Q: What does HSE06 give for LiAlS2 (space group P41212)?
A: The calculated lowest direct bandgap is 4.99 eV.

Task: estimate the r2SCAN+rVV10 result for PtPoO$_4$ (space group C2/m, monoclinic).
Answer: calculated lowest direct bandgap 1.60 eV

Q: What does PBE give for ordered CoTe$_{1.5}$S$_{7.5}$ (space group R3, rhombohedral)?
A: The magnetization M is 0.00 μB per atom.

Task: estimate the r2SCAN result for LiCuPt$_6$O$_8$ (space group Pm$\bar{3}$, cubic).
Answer: volumetric mass density 12.41 g/cc, cohesive energy E$_c$ 4.56 eV atom⁻¹ and electronic DOS g(E$_F$) 0.19 per eV per atom

Q: What does r2SCAN give for ordered NaIn$_{0.5}$Ga$_{0.5}$ (space group F$\bar{4}$3m, cubic)?
A: The volumetric mass density is 4.32 g/cc, the cohesive energy E$_c$ is 2.02 eV atom⁻¹ and the electronic DOS g(E$_F$) is 0.13 per eV per atom.

Q: What does r2SCAN give for NaCaScF6 (space group P3)?
A: The calculated energy band gap is 7.01 eV.

Task: estimate the r2SCAN+U result for Mg$_2$NiIrO$_6$ (space group R3, rhombohedral).
Answer: largest atom-resolved magnetic moment 1.56 μ_B and magnetization 0.11 T

Q: What does PBE give for CsHg (space group P$\bar{1}$, triclinic)?
A: The magnetization M is 0.00 μB per atom.

In the lab, HfO2 (phase not stated) shows a cohesive energy of 7.98 eV per atom (atomization enthalpy at 298 K, from measured heats, thermochemical cycle). In the lab, HfO2 (tetragonal, P42/nmc) shows a density of 10.1 g/cm³.
Q: What does r2SCAN give for hafnia (HfO$_2$) (space group Pnma, orthorhombic)?
A: The volumetric mass density is 10.51 g/cc, the E$_{hull}$ (compound itself excluded from the hull) is 37 meV atom⁻¹ and the cohesive energy E$_c$ is 7.82 eV atom⁻¹.

Q: What does r2SCAN+U give for KMnOCl$_2$ (space group I4/mcm, tetragonal)?
A: The volumetric mass density is 3.08 g/cc.

Task: estimate the r2SCAN+rVV10 result for NbNI (space group R$\bar{3}$m, rhombohedral).
Answer: volumetric mass density 6.60 g/cc, E$_{hull}$ (compound itself excluded from the hull) 111 meV atom⁻¹, cohesive energy E$_c$ 5.24 eV atom⁻¹ and electronic DOS g(E$_F$) 0.31 per eV per atom

Q: What does r2SCAN give for ThAuAl (space group F-43m)?
A: The volumetric mass density is 9.77 g/cc and the cohesive energy E$_c$ is 4.93 eV atom⁻¹.